Computed values

crystal	symmetry	system	functional	remark	result
Pd2TiV5	P-4m2	-	r2SCAN+SOC	-	average DOS within approximately ±0.4 eV of the Fermi level 1.125 states/eV per atom
Mg3O8Si2Zn	R-3m	substitutional chlorine on the oxygen site (3-fold site), substituted fraction x = 1/16	r²SCAN	-	theoretical largest energy gap near the Fermi level 3.784 eV; theoretical energy gap between occupied and unoccupied states 0.000 eV
KCrC4H4O10	C2/m	neutral O vacancy (site 3 of 3), 40-atom cell	PBEsol	-	net spin magnetization integrated over the cell 6 Bohr magnetons; maximum local spin moment 2.488 Bohr magnetons
Se4TeZn5	Imm2	neutral interstitial lithium atom, 30-atom cell, μi = μi(pure element)	MACE-MPA-0 (machine-learned potential)	-	formation energy E_f -0.27 eV
CoPt5	P-62m	-	PET-OMat-S (machine-learned potential)	without LO-TO splitting	ω_max(Γ) 179 cm-1
BaCa2Mg9	R-3m	substitutional titanium on the calcium site, with 25% titanium	PBEsol	-	average DOS within approximately ±0.4 eV of the Fermi level 0.729 states/eV per atom; spin polarisation near the Fermi level 10.48 %; net spin magnetization integrated over the cell 2.858 Bohr magnetons
CNNbZr	P4mm	-	HISS	-	average DOS within approximately ±0.4 eV of the Fermi level 0.269 states/eV per atom
Cu2SSe2Si	Cmc2_1	substitutional aluminum on the silicon site, substituted fraction x = 1/6	SOGGA11	-	energy of substitution -1.56 eV
Sr2SbAsO6	C2/m	-	HSE12s	-	conduction-band effective mass 0.31 mₑ
NiSi2Sr	-	(11-20) slab, roughly 10 angstroms thick, using the ordered phase's crystallographic axes, outermost nickel atoms replaced by platinum	PBEsol	-	theoretical bandgap 0.00 eV
La8P3SbTe4	R-3m	neutral missing tellurium atom (site 1 of 2), 32-atom cell, μi = μi(pure element)	r²SCAN	-	formation energy E_f 4.24 eV
AgPS4Zn	I-4	-	PET-OMat-S+D3(BJ) (machine-learned potential)	without LO-TO splitting	ω_max(Γ) 523 cm-1
(100)-oriented AlCo2Ni surface	I-4m2	9.1 Å thick film	r²SCAN	-	average DOS within approximately ±0.2 eV of the Fermi level 0.767 states/eV per atom; spin polarisation near the Fermi level -55.52 %; maximum local spin moment 1.944 Bohr magnetons
(101)-oriented Bi2NiZr4 surface	I4/mcm	11.5 Å thick film	PBEsol	-	theoretical bandgap 0.00 eV
Al2CuNi	Cm	-	r²SCAN	-	average DOS within approximately ±0.4 eV of the Fermi level 0.502 states/eV per atom
As2Ga3In2N3	Cm	-	r²SCAN	-	theoretical bandgap 0.00 eV
(001)-oriented Al8Ir2W surface	Immm	16.5 Å thick film	TM	-	average DOS within approximately ±0.2 eV of the Fermi level 0.361 states/eV per atom
EuH6Mg2	P4/mmm	neutral missing hydrogen atom (14-fold site), periodic cell with 36 atoms	r²SCAN	doubtful	net spin magnetization integrated over the cell 29 Bohr magnetons
Ag3SeF2	Immm	(010) surface, 5.2 Å film	PBEsol	-	theoretical bandgap 0.00 eV
Ag2SiTe4Zn	I-4	substitutional antimony on the tellurium site, substituted fraction x = 1/20	PBEsol	-	theoretical largest energy gap near the Fermi level 0.502 eV; theoretical energy gap between occupied and unoccupied states 0.000 eV
YNiAl4Ge2	R-3m	(11-20) surface, 4.1 Å film	r²SCAN	-	specific surface energy 1.30 J m-2
CoFeZn	-	(110) slab, ~10 Å thick, outermost Co replaced by Rh	PBEsol	-	vacuum work function 4.97 eV
Ta3Ir5	Cmmm	neutral Ta vacancy (next to 8 Ir and 4 Ta), 32-atom cell	PBEsol	-	average DOS within approximately ±0.4 eV of the Fermi level 0.672 states/eV per atom
MnTi4Zr	C2/m	-	r²SCAN	-	heat of formation -0.01 eV/atom